Calculated properties

Q: What does HSE06 give for Si at Ti's lattice site in an m-HfO2(010) stack between TiN(001) electrodes (interface 1, first electrode layer from the oxide, 5 nitrogen and 1 oxygen neighbours, N = 9.4×10¹³ cm⁻²) (remark: one site in one model; only its sign was checked against measurements)?
A: The ΔΦ_B,n (> 0 when the effective work function increases) is -0.10 eV.